formula & symmetry & system & method & result \\
\hline
SnCd$_{4}$Se$_{5}$ & I4/mmm & +2% [110] uniaxial strain & PET-MAD-S 1.6 (machine-learned potential) & lowest optical phonon frequency at Γ (imaginary shown as negative) 27.59 1/cm \\
RuIr2CuAl4 & P4mm & - & PET-OMat-S (machine-learned potential) & lowest optical phonon frequency at Γ (imaginary shown as negative) 79.26 1/cm \\
CdPb$_{2}$S$_{2}$Se & Cm & under biaxial strain of +3% in the (001) plane, other dimensions fixed & DFT (PBEsol) & lowest optical phonon frequency at Γ (imaginary shown as negative) 34.77 1/cm \\
Zn$_{5}$Mg$_{2}$S$_{7}$ & R3m & - & DFT (PBEsol) & lowest optical phonon frequency at Γ (imaginary shown as negative) 29.65 1/cm; mean electronic dielectric constant ε$_{∞}$ 5.498; n$_{avg}$ (long-wavelength limit, mean over directions) 2.345; birefringence (n$_{e}$ − n$_{o}$) -0.034 \\